Crystal & Symmetry & Case & Functional & Result \\
\hline
KGaTe2 & I-42d & - & r²SCAN & V/N 36 Å3/atom \\
MgNi6In5 & C2/m & (100) surface, 6.5 Å film & r²SCAN & D(E) averaged from about 0.2 eV below to about 0.2 eV above EF 0.567 states/eV per atom \\
HfCoSi & P4/nmm & (100) surface, 11.1 Å film & LDA & D(E) averaged from about 0.2 eV below to about 0.2 eV above EF 0.731 states/eV per atom \\
monoclinic S₅SeTe₂Zr₄ & Pm & substitutional nitrogen impurity at the sulfur site (site 5 of 5), 1-in-15 replacement & r²SCAN+D3(BJ) & unit-cell parameter a 9.111 angstrom; b 3.716 angstrom; lattice parameter c 9.061 angstrom; ⟨d⟩ from the doped site to its 3 NNs 2.064 angstrom; change in cell volume per atom -0.814 % \\
monoclinic Ga₄Se₃Te₃ & Cm & neutral vacancy on the selenium sublattice (site 2 of 3), 30-atom simulation cell, with respect to the elemental phases & r²SCAN & E_f 2.4 eV \\
Ga2NP & - & (110) film, about 9 Å thick (on the ordered crystal's own axes), with As for the outermost P & r²SCAN & EA 3.8 eV \\
rhombohedral Hf₂S₃Se₃Zr & R3 & - & HISS & theoretical width of the largest electronic gap close to EF 1.731 eV; theoretical E_LUMO − E_HOMO 1.731 eV \\
rhombohedral SSbSc₂(11-20) surface & R3m & 5.6 Å slab & r²SCAN & theoretical energy band gap 0.0 eV \\